Calculated properties

Si(100)-(2×1):Cl with one Cl on each dimer atom, etch step (*Ge)(*Si)(*SiCl)SiCl + HCl(g) → (*Ge)(*Si)SiCl2 + *SiHCl (HCl breaking the Si-Si dimer bond; Ge in place of one of the site's Si neighbours), 1.18 nm^2 surface supercell
functional: HSE06-D3(BJ)//r²SCAN+rVV10
remark: not checked against measurements
adsorption energy of the unreacted molecule (negative = exothermic): -0.17 eV
energy of reaction, separated reactants to product: -0.12 eV

OH-functionalized amorphous SiO₂ at 4.1 OH/nm², etch step (*O)2SiF2 + FNO(g) → (*O)SiF3 + *ONO (FNO breaking the Si-O back bond; once the site has reacted with 1 HF), fourfold-coordinated Si, initially 1.57/1.58 Å from its F neighbors and 1.60/1.61 Å from its O neighbors, 1.61 Å bond dissociates, 1.45 nm² simulation cell
functional: r²SCAN+rVV10
remark: not checked against measurements; one patch of a glass that a learned potential made; one site of one small amorphous model; the surface is metastable, as it has a lower form
adsorption energy of the pre-reaction complex (negative if exothermic): -0.52 eV
relative energy of the product (separated reactants = 0): -0.48 eV
product energy relative to the separated reactants at the best site found: -0.58 eV